{"compound": "rhombohedral antimony telluride", "system": "strontium dopant on an antimony site", "method": "DD-RSH-CAM", "distance from the Sr atom to its nearest neighbour, Te (charge -1) [Å]": 3.23, "displacement of the Sr atom from the lattice site (charge -1) [Å]": 0.01}